Crystal & Case & Method & Remark & Shortest nonbonded distance from adsorbate Si to surface O [Å] \\
\hline
trisilylamine adsorbed on GaN(0001), with OH on three in four of the top Ga atoms and H2O on the rest & 0.95 intact molecules per nm² & r2SCAN+rVV10 & the slab has an unscreened polarization field; the surface is metastable, as it has a lower form & 3.19 \\